Computed values

HSE06 with r²SCAN's spin-orbit shift predicts that the 2D heterostructure PtS₂/HfSeS has a calculated band gap Eg of HfSeS of 1.411 eV and a calculated band gap Eg of PtS₂ of 2.621 eV.
r²SCAN+rVV10 gives the interface between Au (001) and NbSi₂ (112̄1) (C40 type) an interface separation energy of 2.70 J/m², a work of adhesion (capped at twice the metal surface energy) of 2.70 J/m² and an interfacial spacing d of 1.93 Å.
HSE06 predicts that tetragonal CuInSe₂ (110) on top of tetragonal Ga₂AsP (112) [zincblende (110)], coincidence cell 2 (remark: not checked against measurements) has a valence band step from Ga₂AsP to CuInSe₂ of -0.02 eV and a conduction band step from Ga₂AsP to CuInSe₂ of -1.05 eV.
r²SCAN with HSE06 band edges gives a LaH₂ contact to CdTe (110) (remark: this method failed its lab check) a ΦBn of 0.05 eV and a ΦBp of 1.20 eV.
r²SCAN+rVV10 gives the cubic Al (100)/orthorhombic SrBi₂Ta₂O₉ (100) interface (remark: this method failed a lab check: work of separation) a work of separation per unit area of 2.57 J/m².
r²SCAN+rVV10 with HSE06 band edges predicts that the 2D heterostructure ZnPS₃/SnSb₂Te₄ has a conduction band step from SnSb₂Te₄ to ZnPS₃ of 1.078 eV.
HSE06 + SOC predicts that the InₓAl₁₋ₓAs (x = 0.1875)/InₓAl₁₋ₓAs (x = 0.5) heterojunction (substrate: InP(110)) has a conduction band step from In₀.₁₈₇₅Al₀.₈₁₂₅As to In₀.₅Al₀.₅As of -0.303 eV, a valence band step from In₀.₅Al₀.₅As to In₀.₁₈₇₅Al₀.₈₁₂₅As of -0.061 eV, a calculated band gap Eg of In₀.₁₈₇₅Al₀.₈₁₂₅As of 1.784 eV and a calculated band gap Eg of In₀.₅Al₀.₅As of 1.420 eV.
r²SCAN+rVV10 gives P63/mmc Tl(10-10) on Pnma PdGe(011) a work of separation per unit area of 1.42 J/m², a minimum distance across the interface d_min of 2.94 Å and a ΔΦ (Tl relative to PdGe) of -1.06 eV.